First-principles data

1. L12 AuCu3 (space group Pm-3m), In dopant on an Au site, 1 out of 8: r2SCAN (remark: doubtful) substitutional energy 0.40 eV